crystal, space group, functional, magnetization M [Bohr magnetons per atom]
iron nickel phosphide FeNi5P, "P4/mmm, no. 123", r2SCAN meta-GGA, 0.00
cesium copper mercury chloride Cs3Cu2HgCl9, "P-3m1, no. 164", r2SCAN+rVV10, 0.00
thallium neptunium oxide TlNp6O18, "P1, no. 1", r2SCAN+U, 0.04
Co2NiSi, I-4m2, r2SCAN meta-GGA, 0.68
CeTi2O5, P-1, r2SCAN+U, 0.00
Ti2Zn2Sn, Cmmm, r2SCAN meta-GGA, 0.00
titanium tin nitride Ti6Sn2N, "P-3m1, no. 164", r2SCAN meta-GGA, 0.00
V-Fe-Co compound V12FeCo3, "Pmmm, no. 47", r2SCAN meta-GGA, 0.00
Ca6RhPd, C2/m, r2SCAN+rVV10, 0.02
F3ORe, "P42/mnm, no. 136", r2SCAN+rVV10, 0.00
Ce2H2IP, "P-3m1, no. 164", r2SCAN meta-GGA, 0.00
Ti2MnNiIr2Ga2, P-4m2, r2SCAN meta-GGA, 0.32
calcium lanthanum titanium oxide CaLaTi2O6, "Pc, no. 7", r2SCAN+U, 0.10
Nb6CoSn2, P-62m, r2SCAN meta-GGA, 0.00
lanthanum cobalt carbide La3Co7C2, "R-3m, no. 166", r2SCAN meta-GGA, 0.00
schafarzikite (FeO4Sb2), -, r2SCAN+U, 0.00
C6H16Br4CuN2, "P-1, no. 2", r2SCAN+rVV10, 0.00
Ca2Ni16In, R3m, r2SCAN meta-GGA, 0.43
Ni-Pt compound Ni7Pt, "Fm-3m, no. 225", r2SCAN meta-GGA, 0.70
manganese chromium sulfide Mn3CrS8, "R-3m, no. 166", r2SCAN+rVV10, 0.00
La-Ni-Pd compound LaNi4Pd8, "I4/mmm, no. 139", r2SCAN meta-GGA, 0.36
Fe-Co-Ni-Zn compound FeCoNiZn, "F-43m, no. 216", r2SCAN meta-GGA, 1.25
Cs2AmNb2O7, Cmcm, r2SCAN meta-GGA, 0.00
V-Co compound VCo7, "Fm-3m, no. 225", r2SCAN meta-GGA, 1.22
Mg-Zr-Nb compound MgZr2Nb, "P4/mmm, no. 123", r2SCAN meta-GGA, 0.00
indium chromium oxide In2Cr3O8, "C2/m, no. 12", r2SCAN+U, 0.00
Be3Ge3Mn4O12Se, "P-43n, no. 218", r2SCAN+U, 0.00
Rb2CuCoF6, Cmmm, r2SCAN+U, 0.00
nickel cobalt selenide Ni3CoSe8, "C2/m, no. 12", r2SCAN+rVV10, 0.00
Nb-Mn-Pd compound NbMn3Pd12, "P4/mmm, no. 123", r2SCAN meta-GGA, 0.89
Nb-Mn compound Nb7Mn6, "R-3m, no. 166", r2SCAN meta-GGA, 0.00
K2Mn2C12O12·2H2O, "P21/c, no. 14", r2SCAN+rVV10, 0.00